Simulation summary

bare Cu(110), ordered monolayer of the carboxylic acid C7H6O2 (R-COOH → RCOO* + ½ H2, R = phenyl), 3.19 molecules per nm², 2 per cell by optB88-vdW on rev-vdW-DF2 geometries (remark: not checked against measurements; noisy by about 0.05 eV) => surface work function prior to functionalisation 4.76 eV
elementary step W(CH3)6* → W(CH3)5* + CH3* on the Si-terminated tetragonal WSi2(112) slab bearing 14.5 additional Si adatoms per nm², 1.24 nm² cell by harmonic transition-state theory on r2SCAN+rVV10//rev-vdW-DF2 (remark: the same calculation in rev-vdW-DF2 missed its lab check on clean surfaces' barriers; an adsorbed state may be short-lived; the search may have missed a lower arrangement of the layer; may be too fast, as any rise to the separated fragments isn't counted) => log10 of the forward rate constant in s⁻¹ at 200 °C 6.6, log10 of the forward rate constant in s⁻¹ at 300 °C 8.0, log10 of the forward rate constant in s⁻¹ at 400 °C 8.9
aqueous TaO(OH)2-OTaO(OH)2 + HCl reaction (Ta–O cleavage, Ta2O5 cluster model), 3 further explicit waters, etchant at 1 mol/L, its parts already together, a path on which the metal first binds the new group by PBE0-D3(BJ)/SMD//B3LYP-D4 (remark: this method missed its lab check; the change with temperature is unreliable; rough, as its top isn't a saddle; the metal has fewer neighbors than in many solids, so may react far more easily than its film; the metal may hold too few waters; ωB97M-V's barriers on metals are below measured ones; forms with a further bridge, which can be much lower, were left out) => log10 of the pseudo-first-order Eyring rate constant per bond in s⁻¹ at 80 °C and 1 mol/L preassociated etchant 4.0
Sn–N hydrolysis step in wet etching of surface-oxidized tin nitride by aqueous acid (H3O⁺ on the Sn(OH)3-NHSn(OH)3 cluster), 3 further explicit waters, etchant at 1 mol/L, hydrolysis by LC-ωPBE-D3(BJ)/SMD//B3LYP-D4 (remark: this method missed its lab check; includes the metal's uptake of water; the metal may hold too few waters; forms with a further bridge, which can be much lower, were left out) => ΔG_RC relative to isolated reactants (T = 25 °C) -104.3 kJ/mol, Gibbs energy ΔG of the post-reactive complex relative to the reactants at infinite separation (25 °C) -130.4 kJ/mol
monoclinic gallium oxide, complex of a Fe substitutional on Ga and an In substitutional on Ga, charge 0, spin 5/2, on the Ga site with 6 O at a mean 2.00 Å and the Ga site with 6 O at a mean 2.00 Å, about C1 symmetry, nucleus: O with 1 Ga at 1.82 Å, 1 Fe at 1.94 Å and 1 In at 2.10 Å, 1.94 Å from the atom with the most spin by HSE06 => N_p↑ − N_p↓ in the atom's PAW sphere 0.109 electrons
aminated m-HfO2(001) with 3.8 bridging NH2/nm² and 3.8 bridging OH/nm², O atom (bonded to H and O; accepting an H bond from N, donating an H bond to O) of intact adsorbed H2O2, coverage 0.95 per nm² by r2SCAN+rVV10 (remark: the surface is metastable, as it has a lower form) => d(O–H) 1.00 Å, O-O bond distance 1.47 Å, H-to-acceptor distance in the hydrogen bond received from nitrogen 2.27 Å, H···O distance of the donated hydrogen bond 1.67 Å, height h above the top non-H atom of the adsorbate-free slab 1.2 Å
gallium zinc oxide (amorphous, 1 Ga per 1 Zn), O atom (bonded to 1 Ga and 2 Zn; 2.89 Å from the defect) at an O vacancy (charge 0; the missing O was bonded to 2 Ga and 1 Zn; nearest metals Ga at 1.5 Å, Ga at 1.6 Å, Zn at 2.3 Å, Zn at 3.3 Å and Ga at 3.6 Å) by HSE06 on r2SCAN geometries (remark: such values missed their lab check; a learned potential made the glass) => nuclear quadrupole coupling constant C_Q of ¹⁷O 6.08 MHz
cleavage of SiH3Cl* into SiH3* + Cl* on a Mo3Si(110) slab terminated by Si and pre-covered by 3.7 PF3 per nm², 1.35 nm² cell by RPBE//rev-vdW-DF2 (remark: the layer rearranges into a higher form than its reference, and a lower one may exist; the reactant is unbound in this method, so this means little) => activation energy (E_a) relative to the adsorbed reactant state 0.55 eV
InGaZnO4 in the amorphous state, reaction Zn-O + NH3 → Zn-NH2 + H-O of one molecule with one Zn-O bond, at one 1.97 Å bond picked as typical, with the attacked Zn bonded to 5 O, and the leaving O to 1 Zn and 3 In at angles of 92°, 115° and 139° to the bond by PBE0-D3(BJ) on r2SCAN+rVV10 geometries (remark: a learned potential made the glass) => computed band gap at Γ of the host cell before the molecule is added 3.34 eV, computed zone-center band gap of the supercell with the intact molecule next to the reaction site 3.23 eV
alpha-alumina, Si substitutional on Al, net spin 1 μB at charge -2 and 0 μB at charge -3 by HSE06 (remark: one vibration describes it poorly; such values missed their lab check) => Huang–Rhys factor for lattice relaxation after the charge-state change -3 → -2, evaluated in charge state -2 57, effective harmonic phonon energy of the q = -2 potential energy curve in the -2/-3 configuration coordinate diagram 42 meV, Huang–Rhys factor for lattice relaxation after the charge-state change -2 → -3, evaluated in charge state -3 36, effective harmonic phonon energy of the q = -3 potential energy curve in the -2/-3 configuration coordinate diagram 38 meV, FWHM at 0 K of the luminescence from hole capture by a centre of charge -3 0.61 eV
AlN(10-10) with one OH on each surface Al atom and one H on each surface N atom, N atom (in C8H25HfN4; bonded to 2 C and Hf; one of 3 alike) of reacted Hf(NMe2)4 (split into C6H18HfN3 (on O) and C2H7N (with H from the slab, with no bond to the surface)), coverage 1.08 per nm² by r2SCAN ΔSCF on r2SCAN+rVV10 geometries (remark: not checked against measurements; the surface is metastable, as it has a lower form; other products may be lower) => N 1s binding energy minus that of N bonded to 2 C and one Hf in Hf(NMe2)4 gas -1.30 eV, initial-state component of the N 1s XPS chemical shift with respect to N bonded to 2 C and Hf in gaseous tetrakis(dimethylamido)hafnium -0.49 eV, screening contribution ΔE_scr to the N 1s XPS shift from N with 2 C and one Hf as nearest neighbours in Hf(NMe2)4 vapour -0.81 eV
post-abstraction complex for MoCl4 + GeH3 → MoCl3 + GeH3Cl (gas phase), quartet by PW6B95-D3(BJ)//ωB97X-D3(BJ) (remark: not checked against measurements) => enthalpy at 298 K with respect to the infinitely separated reactants -99.2 kJ/mol